compound; space group; case; method; remark; result
Ru(CH2CHCH2)2(cod) adsorbed on Ru(0001) precovered with 7.5 CO per nm²; -; 1.59 nm² cell, cod: 1,5-cyclooctadiene; rev-vdW-DF2; -; "shortest C–Ru bond length between adsorbate and surface 2.29 angstrom; maximum Ru-C bond length within the adsorbate 2.42 angstrom; largest C-C bond length inside the adsorbate 1.54 angstrom"
TaSi2; P6222, no. 180; Hf diffusing by the vacancy mechanism, Ta sublattice, paired with V_Ta, rich limits at the elemental references or the onset of spontaneous vacancy formation, other compounds not considered; optB86b-vdW on r²SCAN geometries; "the same calculation in r2SCAN missed its lab check; an upper bound; diffusion in real samples may be far faster"; "Q with thermal equilibrium vacancies (Ta-rich limit) 8.49 eV; Q with thermal equilibrium vacancies (Si-rich limit) 7.13 eV"
hydroxylated monoclinic-phase ZrO2(-111) at 4.5 bridging OH per nm²; -; "reaction O-H* + Si2Cl6 → O-Si(SiCl3)Cl2* + HCl (first ligand exchange; SiCl3 = trichlorosilyl), 1.33 nm² supercell"; RPBE//r²SCAN+rVV10; not checked against measurements; "energy of the separated products relative to the separated reactants 0.32 eV; reaction energy ΔE at the best site sampled, with reactants and products at infinite separation 0.54 eV"
the reaction Cu(P(CH3)3)(acac)* + H* → Cu(P(CH3)3)* + Hacac* on Al-terminated θ-CuAl2(001) precovered with 16.4 H per nm²; -; 1.83 nm² cell, Hacac: acetylacetone (enol), acac: acetylacetonate; rev-vdW-DF2; "this method missed its lab check on clean surfaces' barriers; the barrier may be far too high, as the path may not begin at the reactant's lowest pose; the surface itself rearranges; the layer rearranges into a higher form than its reference, and a lower one may exist; may include a further rebuilding of the surface; the clean surface was searched harder than the layer; only an estimate, as no saddle converged; the clean surface's cell may differ in width; the clean surface's value is doubtful"; ETS(covered) − ETS(clean), both relative to the gas phase 1.95 eV
hydroxylated α-Al2O3(0001) surface with 15.3 bridging OH groups per nm²; -; "band of the skeletal bend at C bonded to three C and Ru (the lower in wavenumber of 2 such; one mode per cell) at the reacting site after the step O-H* + Ru(EtCp)2 → O-Ru(EtCp)* + EtCpH, cell area 1.4 nm²"; r²SCAN+rVV10; the product may have lower forms; weight of the assigned motion in the band 31 %
N diffusion along the Σ5 (210)[001] symmetric tilt grain boundary in bcc Mo; -; -; PBEsol; the same calculation in r2SCAN missed its lab check; "substitutional nitrogen energy relative to the most stable nitrogen state there 0.25 eV; ΔE(N_i) relative to the most stable N state there 0.00 eV"
amorphous phase of InGaZnO4 (3 K/ps quench); -; "Ga atom (with a share of the trapped electrons; neighbours O at 1.86, 1.91 and 1.95 Å; nearest metal Ga at 2.35 Å; 1.95 Å from the defect) at an O vacancy holding one H (charge -1; as H on metal; the missing O was bonded to 3 Ga; nearest metals Ga at 1.7 Å, Ga at 2.0 Å, Ga at 2.2 Å, Ga at 3.0 Å and Zn at 3.3 Å)"; r2SCAN; "such values missed their lab check; a learned potential made the glass; metals trap two of the electrons, and in HSE06 such forms are almost never as stable as charge +1"; "⁷¹Ga quadrupole coupling constant (C_Q) -34.8 MHz; EFG asymmetry parameter η 0.36"
Si; -; substitutional Sn paired with interstitial F, net magnetization 1 μB (q = 0), 0 μB (q = -1), metastable geometry for q = 0; HISS + one-dimensional multiphonon theory with HSE06 coupling; "one charge is never the lowest (negative U); other routes probably dominate; such values missed their lab check badly, and real capture can be far faster"; direct nonradiative multiphonon electron capture cross section at T = 300 K, initial charge state 0 6.9e-23 cm²
reaction SiF* + H* → HF* + Si* on Ir(100); -; -; RPBE//rev-vdW-DF2; not checked against measurements; ΔE_rxn (species adsorbed separately) 2.02 eV
MgO; -; Rh-on-Mg substitution, charge +2, spin 1/2, about D4h symmetry, nucleus: Rh with 6 O at 1.99 to 2.04 Å, part of the defect and with the most spin; HSE06; -; "local spin population from Voronoi analysis 0.726 electrons; spin-up minus spin-down s occupation in the atom's PAW sphere 0.003 electrons; p-projected spin magnetization within the atom's PAW sphere 0.002 electrons; Nd↑ − Nd↓ in the atom's PAW sphere 0.716 electrons"
bixbyite In2O3; -; Zn-on-In substitution, In site with O coordination number 6 and average bond distance 2.19 Å, supercell moment 2 μB for charge +1, 1 μB for charge 0; HISS; "the same atoms are lower as another defect; such values missed their lab check"; vertical luminescence energy for conduction-band electron capture, initial defect charge +1 1.18 eV
amorphous Ga-Zn-O with Ga:Zn = 1:1; -; "O atom (bonded to 2 Ga and 1 Zn; 2.93 Å from the defect) at an O vacancy (charge 0; the missing O was bonded to 2 Ga and 1 Zn; nearest metals Zn at 1.5 Å, Ga at 1.6 Å, Ga at 2.5 Å, Zn at 3.0 Å and Ga at 3.3 Å)"; r2SCAN; "not checked against measurements; a learned potential made the glass; with the core hole its sign may differ"; "initial-state ΔBE(O 1s) vs. the O mean in the defect-free film 0.31 eV; O 1s binding energy shift in the initial-state approximation, relative to the same atom without the defect 0.02 eV"
the aqueous conversion of [Fe(C2H7NO)(OH)(H2O)2]⁺ (distorted trigonal bipyramidal, quintet, ligand bound by 1 alcohol OH and 1 amine N, protonated at coordinated alcohol O) to [Fe(C2H7NO)(OH)(H2O)3]⁺ (trigonal bipyramidal, quintet, ligand bound by 1 amine N, protonated at alcohol O); -; "balanced by liquid water; ligand, in any protonation state: ethanolamine"; r²SCAN-D4/SMD//B3LYP-D4 with no outer waters; not checked against measurements; standard free energy change ΔG° at 25 °C 8.6 kJ/mol
the intermediate in the aqueous cleavage of the Ti-N bond of TiF3-NHTi(OH)3 (a cluster model of the oxidised surface of a nitride of Ti) by H3PO4; -; "3 further explicit waters, etchant at 1 mol/L, a path on which the metal first binds the new group; at this point: with the bond whole and a new group other than water on the metal"; ωB97M-V/SMD//B3LYP-D4; -; "Wiberg bond order between the central Ti and the leaving N 0.62; IAO partial charge of the central Ti 1.61 e; IAO partial charge of the leaving nitrogen atom -0.90 e"
amorphous 1:4:1 indium-gallium-zinc oxide; -; "O atom (bonded to 3 Ga and 1 Zn; 2.68 Å from the defect) at an O vacancy (charge +2; the missing O was bonded to 1 In, 1 Ga and 1 Zn; nearest metals Zn at 2.2 Å, In at 2.4 Å, Ga at 2.7 Å, Ga at 3.2 Å and Ga at 3.8 Å)"; LAK on r²SCAN geometries; "such values missed their lab check; a learned potential made the glass"; ¹⁷O C_Q 2.67 MHz
Si–N bond cleavage in the silicon nitride cluster model Si(NH2)2(OH)-NH2 by HF with H3PO4 in aqueous solution; -; 3 additional explicit water molecules, 1 M preassociated etchant, associative pathway; LC-ωPBE-D3(BJ)/SMD//B3LYP-D4; "this method missed its lab check; the change with temperature is unreliable; ωB97M-V's Si-N barriers are far below those from measured etch rates"; "log10 of the reaction rate per bond in 1/s from the Eyring equation at 80 °C with the preassociated etchant complex at 1 M 6.7; log10 of the reaction rate per bond in 1/s from the Eyring equation at 160 °C with the preassociated etchant complex at 1 M 8.0"
zinc-blende SiGe; F-43m, no. 216; Pd-on-Si substitution, an ordered alloy, charge -1, spin 1/2, about C1 symmetry, nucleus: Ge with 4 Si at 2.40 to 2.41 Å, 6.13 Å from the atom with the most spin; HSE06; "not the lowest state that a search found; the ground state is unsure; sensitive to the k-mesh; rough, as it's sensitive to the k-mesh; the isotropic part lacks core polarization"; "isotropic ⁷³Ge hyperfine constant -12.9 MHz; ⁷³Ge dipolar hyperfine constant T (A∥ = a_iso + 2T) -1.67 MHz"
amorphous In-Ga-O with In:Ga = 2:1; -; "O atom (bonded to 2 In and 1 Ga; 3.21 Å from the defect) at an O vacancy (charge +2; the missing O was bonded to 1 In and 2 Ga; nearest metals Ga at 2.1 Å, In at 2.2 Å, Ga at 2.6 Å, Ga at 2.8 Å and In at 3.6 Å)"; r2SCAN; "not checked against measurements; a learned potential made the glass; includes a lasting rearrangement of the glass; without the cell's charged background, about 0.2 eV higher per unit of positive charge; with the core hole its sign may differ"; "initial-state ΔBE(O 1s) vs. the O mean in the defect-free film -0.56 eV; O 1s binding energy shift in the initial-state approximation, relative to the same atom without the defect 0.00 eV"
bare Cu(110); -; "gain peak (mostly the antisymmetric C-H stretch of CH3 bonded to Si; the lower in wavenumber of 2 such) in the infrared difference spectrum (after less before, reacting groups only, field normal to the surface, 20 cm-1 line width) of the step SiMe3(NMe2) → SiMe3* + NMe2*, 1.1 nm² cell"; r²SCAN+rVV10; "not checked against measurements; the product may have lower forms"; ΔIIR gained per cell (equal-height single line) 16 km/mol
baddeleyite-type HfO2; -; In-on-Hf substitution paired with a Nb-on-Hf substitution, minimum-energy configuration at every charge state; HSE06; "its two charges lie on unlike sites or axes; not checked against measurements"; "acceptor level (-/0) above Ev 4.00 eV; pressure coefficient of the (0/-1) transition level relative to the valence band maximum 17 meV/GPa; d[EC − ε(0/-1)]/dP -16 meV/GPa"
etch reaction of Ge(OH)3-GeH3 with N(CH3)4⁺/OH⁻ (germanium cluster model, Ge-Ge bond breaking, aqueous); -; 3 additional explicit water molecules, 1 M preassociated etchant, associative pathway; ωB97M-V/SMD//B3LYP-D4; "this method missed its lab check; ωB97M-V's barriers for Ge and SiGe are far above those from measured etch rates"; "Gibbs free energy barrier at 25 °C (largest rise from the reactants or any preceding minimum) 69.2 kJ/mol; log10 of the reaction rate per bond in 1/s from the Eyring equation at 25 °C with the preassociated etchant complex at 1 M 0.7"
Na/In co-doped rocksalt ZnO with 8.33% Na and 8.33% In on the cation sites; -; fully relaxed, single Zn40Na4In4O48 SQS; r²SCAN+rVV10; -; "average effective coordination number of Zn 5.8; mean interatomic distance from Zn to its bonded neighbors 2.133 angstrom; average effective coordination number of In 6.0; mean interatomic distance from In to its bonded neighbors 2.161 angstrom; average effective coordination number of Na 5.9; mean interatomic distance from Na to its bonded neighbors 2.276 angstrom"
unmodified RuAl (110) surface; -; ordered monolayer of the phosphonic acid C7H9O3P (R-PO(OH)2 → RPO3H* + ½ H2, R = benzyl), molecular coverage 3.19 nm⁻², 2 per periodic cell; r²SCAN+rVV10 on rev-vdW-DF2 geometries; "this kind of calculation missed its lab check; r2SCAN+rVV10's magnetism here may be an artefact; such changes were mostly too negative"; ΔΦ -1.52 eV
zinc-blende GaAs; F-43m; Sn on Ga's site next to a vacancy of As, charge +1, spin 1/2, about Cs symmetry, nucleus: As with 4 Ga at 2.44 to 2.48 Å, 2.48 Å from the atom with the most spin, mean of 2 alike; DD-PBE0 on HSE06 geometries; "this charge is never the stable one; the isotropic part lacks core polarization"; "⁷⁵As isotropic hfcc 113 MHz; b(⁷⁵As) (anisotropic hf term, A∥ = a + 2b) 16.5 MHz"